DFT results

When AuCu3-type LuGa3 (monocrystalline with (001) top facet, current flow along [100], zero surface specularity) is calculated with r2SCAN + a Boltzmann size-effect model (remark: not checked against measurements; its bulk resistivity comes from a calculation that missed its lab check), the ρ(295 K) of a square wire, w = h = 5 nm is 31.5 μΩ·cm, the ρ(295 K) of a square wire, w = h = 10 nm is 21.9 μΩ·cm and the ρ(295 K) of a square wire, w = h = 20 nm is 17.0 μΩ·cm.
When CaCu2Si2 (#139) (monocrystalline with (101) top facet, current flow along [010], zero surface specularity) is calculated with r2SCAN + a Boltzmann size-effect model (remark: not checked against measurements; its bulk resistivity comes from a calculation that missed its lab check), the ρ(295 K) of a square wire, w = h = 5 nm is 40.3 μΩ·cm, the ρ(295 K) of a square wire, w = h = 10 nm is 24.6 μΩ·cm and the ρ(295 K) of a square wire, w = h = 20 nm is 16.7 μΩ·cm.